{"formula": "titanium nitride (TiN)", "sg": "#225", "case": "close-packed B-type step (triangular microfacet) on the Ti-terminated (111) surface, single-height unreconstructed steps separated by 8.6 Å terraces on (221), edge termination ranked second in stability by PBEsol at the centre of the chemical potential window, lowest coordination number 2 on Ti, 0.33 N atoms missing per period with respect to bulk and terraces", "xc": "r²SCAN+rVV10 on rescaled PBEsol geometries", "remark": "this method missed its lab check; run without spin, though a magnetic state lies lower; the unreconstructed terrace may be unstable against steps", "step formation energy per period (chemical potentials midway between the pure elements' limits) [meV]": 860, "step formation energy per length (chemical potentials midway between the pure elements' limits) [meV/Å]": 287.1, "step formation energy per period (Ti-rich, at pure Ti's chemical potential) [meV]": 178, "step formation energy per period (N-rich, at pure N's chemical potential) [meV]": 1542}
{"formula": "rhodium metal (Rh)", "sg": "#225", "case": "step running along the [1-12] direction on the (110) facet, no reconstruction, monolayer-high, from the (5 3 -1) vicinal surface with 4.4 Å wide terraces", "xc": "LDA on rescaled PBEsol geometries", "remark": "the same calculation in r2SCAN+rVV10 missed its lab check", "step formation energy per period [meV]": 337, "step formation energy per length [meV/Å]": 73.3}